Calculated properties

| Compound | Case | Functional | Remark | Result |
|---|---|---|---|---|
| non-crystalline SiO<sub>2</sub> carrying 4.1 Si-CH<sub>3</sub> moieties per nm² | etch step (*O)2Si(CH3)2 + HF(g) → (*O)SiF(CH3)2 + *OH (HF breaking the Si-O back bond), central Si with r(Si–O) = 1.64, 1.65 Å and r(Si–C) = 1.84, 1.85 Å before reaction, scissile bond 1.65 Å, A<sub>cell</sub> = 1.45 nm² | r2SCAN+rVV10 | not checked against measurements; one patch of a glass that a learned potential made; one site of one small amorphous model | adsorption energy before reaction (negative if bound) -0.44 eV; reaction energy (from the separated reactants to the product, at the best site found) -1.26 eV |
| Si(111), with one OH on each top Si atom | reaction O-H* + MoO2Cl2 → O-MoO2Cl* + HCl (first ligand exchange), surface supercell of 1.15 nm² | RPBE//r2SCAN+rVV10 | not checked against measurements | adsorption energy before reaction (negative if bound) 0.25 eV; reaction energy (from the separated reactants to the separated products) 0.16 eV; reaction energy (from the separated reactants to the adsorbed products, before desorption) 0.36 eV; desorption energy of the gaseous product -0.20 eV |